Task: estimate the MS-B86bl result for a substitutional Pb impurity at the Zn site (Pb(Zn)) in wolframite-type zinc molybdenum oxide (site fraction 1/8) (remark: doubtful: it includes the strain energy of another functional's geometry).
Answer: substitution energy E_sub 1.2 eV

Task: estimate the DFT-HSE06 result for a substitutional P impurity at the Se site (P(Se)) in a sheet of titanium(IV) selenide (TiSe2) (site fraction 1/24) (remark: doubtful: it includes the strain energy of another functional's geometry).
Answer: substitution energy E_sub 1.7 eV

Task: estimate the DFT-HSE06 result for a substitutional P impurity at the B site (P(B)) in tungsten hemiboride (W2B) (space group I4/mcm, no. 140) (site fraction 1/8).
Answer: substitution energy E_sub 0.9 eV

Q: What does TM give for a substitutional Cd impurity at the Al site (Cd(Al)) in AlTa2Zr3C2 (space group P3m1, no. 156) (site fraction 1/4) (remark: doubtful: it includes the strain energy of another functional's geometry)?
A: The substitution energy E_sub is 0.9 eV.

Q: What does PET-OMat-S (machine-learned potential) give for Cd substituting for Sn (4-fold site) in Ru3Sn7 (space group Im-3m) (1 in 28)?
A: The substitution energy E_sub is 0.8 eV.

Q: What does PET-OMAD-S (machine-learned potential) give for a substitutional Ag impurity at the Mg site (Ag(Mg)) in magnesium germanium diarsenide (MgGeAs2) (space group I-42d, no. 122) (site fraction 1/10)?
A: The substitution energy E_sub is 1.5 eV.

Q: What does DFT-PBEsol give for a substitutional Pb impurity at the Y site (Pb(Y)) in Al2ScYN4 (space group R3m, no. 160) (site fraction 1/4)?
A: The substitution energy E_sub is 5.9 eV.

Task: estimate the DFT-r2SCAN result for a substitutional Te impurity at the S site (Te(S)) (next to 1 Ca and 3 Mo) in Mo6CaS8 (space group R-3, no. 148) (site fraction 1/16).
Answer: substitution energy E_sub 1.5 eV

Task: estimate the DFT-PBEsol result for a substitutional Hf impurity at the vanadium site (Hf(V)) (site 2 of 2) in MoWV2Si8 (space group P2/m, no. 10) (site fraction 1/4).
Answer: substitution energy E_sub 0.7 eV

Q: What does DFT-PBEsol give for Bi substituting for As in Sc4Sb2AsTe (space group P2/m) (1 in 4)?
A: The substitution energy E_sub is 1.3 eV.

Q: What does AM05 give for a substitutional Si impurity at the C site (Si(C)) (6-fold site) in trichromium dicarbide (Cr3C2) (space group Cmcm, no. 63) (site fraction 1/12) (remark: doubtful: it includes the strain energy of another functional's geometry)?
A: The substitution energy E_sub is 3.6 eV.

Q: What does OFR2 give for a substitutional Ge impurity at the Pt site (Ge(Pt)) (next to 10 Pt and 2 V) in Pt8V (space group I4/mmm, no. 139) (site fraction 1/24) (remark: doubtful: it includes the strain energy of another functional's geometry)?
A: The substitution energy E_sub is -0.2 eV.

Q: What does DFT-r2SCAN give for a substitutional Hf impurity at the Zr site (Hf(Zr)) (13-fold site) in Sn2CoZr6 (space group P-62m, no. 189) (site fraction 1/18)?
A: The substitution energy E_sub is 0.2 eV.

Q: What does DFT-r2SCAN give for a substitutional Ir impurity at the Rh site (Ir(Rh)) in PtRhV6 (space group Pm-3, no. 200) (site fraction 1/4)?
A: The substitution energy E_sub is -0.8 eV.

Task: estimate the MS0 result for a substitutional Sb impurity at the Si site (Sb(Si)) in stannite HgCu2SiTe4 (space group I-42m, no. 121) (site fraction 1/5) (remark: doubtful: it includes the strain energy of another functional's geometry).
Answer: substitution energy E_sub 0.5 eV

Q: What does DFT-r2SCAN give for a substitutional Ga impurity at the Sn site (Ga(Sn)) (site 2 of 2) in a sheet of PtSn2HfSe8 (site fraction 1/6)?
A: The substitution energy E_sub is 0.5 eV.

Q: What does DFT-r2SCAN give for a substitutional In impurity at the Mg site (In(Mg)) in Ni2LaMgAs2 (space group C2/m, no. 12) (site fraction 1/4)?
A: The substitution energy E_sub is 1.4 eV.

Task: estimate the DFT-r2SCAN result for a substitutional In impurity at the Mg site (In(Mg)) (next to 6 Mg and 8 Y) in GaY4Mg3 (space group P4/mmm, no. 123) (site fraction 1/12).
Answer: substitution energy E_sub -1.3 eV

Q: What does optPBE-vdW give for Ba substituting for Ca (18-fold site) in Ca3Mg7In4 (space group P-1) (1 in 6) (remark: doubtful: it includes the strain energy of another functional's geometry)?
A: The substitution energy E_sub is -0.1 eV.

Q: What does DFT-PBEsol give for a substitutional Au impurity at the W site (Au(W)) in WBa2O5 (space group Pnma, no. 62) (site fraction 1/4)?
A: The substitution energy E_sub is 10.9 eV.

Task: estimate the PET-OMAD-S (machine-learned potential) result for a substitutional W impurity at the In site (W(In)) in rock-salt indium monoarsenide (site fraction 1/16).
Answer: substitution energy E_sub 1.1 eV

Q: What does r2SCAN+D3(BJ)-ATM+SOC give for a substitutional Sn impurity at the Al site (Sn(Al)) in AlZn2AgLa4 (space group R-3m, no. 166) (site fraction 1/4) (remark: doubtful: it includes the strain energy of another functional's geometry)?
A: The substitution energy E_sub is -0.9 eV.

Q: What does r2SCAN+rVV10 give for Sn substituting for Ru in RuCuO4 (space group Pnc2) (1 in 4) (remark: doubtful: it includes the strain energy of another functional's geometry)?
A: The substitution energy E_sub is -0.7 eV.

Q: What does DFT-HSE06 give for a substitutional Sb impurity at the Ge site (Sb(Ge)) in GeSi7 (space group R-3m, no. 166) (+0.8% (0001) biaxial strain ({111} of the parent cubic lattice), 1 out of 4 replaced) (remark: doubtful: it includes the strain energy of another functional's geometry)?
A: The substitution energy E_sub is 0.0 eV.